DFT results

compound & symmetry & system & functional & remark & calculated VBM–CBM gap [eV] & experimental value \\
\hline
copper selenite & P-1 & under 8 GPa pressure & r²SCAN+D3(BJ) & not the ground state; doubtful & 0.55 & CuSeO3 (phase not stated) at ambient pressure: band gap = 3.9 eV \\
Ga2InN2As & P3m1 & under 10 GPa pressure & vdW-DF-cx & - & 0.00 & - \\